amorphous InGaZnO4 bearing 6.9 OH groups per square nanometer, Si atom (in ClHSi; bonded to H and Cl, and to 2 O of the surface) of the adsorbed product of the step O-H* + O-SiHCl2* → (O)2SiHCl* + HCl (earlier: SiHCl3 binds at O-H and loses Cl as HCl), 0.86 nm⁻² coverage
functional: r²SCAN ΔSCF on r²SCAN+rVV10 geometries
remark: its lab check passed, but had no case like this; one small patch, and a learned potential made the glass; the surface is metastable, as it has a lower form; the product may have lower forms
Si 2p3/2 XPS peak position on a binding-energy scale zeroed at the adsorbate-free surface's vacuum level and calibrated with one measured line: 106.86 eV

SiOₓ (amorphous, x = 1.5, cell formula Si44O66), reaction Si-Si + H2O → Si-OH + H-Si of one molecule with one Si-Si bond, at one 2.42 Å bond picked for a low transition state and for a low product, with the attacked Si bonded to 2 O and 2 Si, and the leaving Si to 2 O and 2 Si at angles of 102°, 111° and 117° to the bond
functional: r²SCAN on r²SCAN+rVV10 geometries
remark: the same calculation in r2SCAN+rVV10 missed its lab check on reaction energies; the glass is a bond-switching model
ΔE_rxn (vs. free molecule + empty glass, negative = favourable): -1.30 eV